DFT results

crystal; space group; case; functional; remark; result
ZrPt2In; P4_2/mmc; -; r2SCAN+SOC; doubtful: it includes the strain energy of another functional's geometry; formation energy -0.77 eV atom⁻¹
Li2CdSTe; P3m1; (0001) plane strained biaxially by +4.5%, remaining dimensions unchanged; r2SCAN+SOC; -; conduction-band effective mass 0.17 m_0
Mg3Dy; Fm-3m; -; BLYP+U+SOC; not the ground state; net magnetic moment μ 1.29 Bohr magnetons per atom
Mg4ZnCdO6; C2; +2% uniaxial strain along [010]; HSE12; -; calculated minimum vertical band gap 4.496 eV
PbSnCd2Se4; R3m; -; DFT (r2SCAN); -; atomic volume 25.6 Å³ per atom
Hf3WCo2Ge3; Amm2; -; AM05; -; density of states within about 0.2 eV of the Fermi energy 0.536 states/eV per atom
MgCu5; P-62m; -; OFR2; -; atomic volume 12.3 Å³ per atom
Ta4Nb7; P-1; (001)-plane biaxial strain: -1.5%; DFT (r2SCAN); -; atomic volume 17.9 Å³ per atom
SnPbSe2; P4/mmm; -; DFT-PBEsol; -; formation energy -0.49 eV atom⁻¹
Co2Ga2Ge; P-3m1; (0001)-plane biaxial strain: +1%; N12; -; "density of states within about 0.2 eV of the Fermi energy 0.665 states/eV per atom; energy difference ΔE with respect to the unstrained lattice 2.377 meV atom⁻¹; half-trace of the in-plane stress tensor (compression negative) 3.024 GPa"
Y3Co7Cu2; R-3m; -; MACE-MPA-0 (machine-learned potential); without LO-TO splitting; ω_max(Γ) 250 cm-1
SiCoGe; Pnma; -1% [010] uniaxial strain; DFT (r2SCAN); -; atomic volume 14.0 Å³ per atom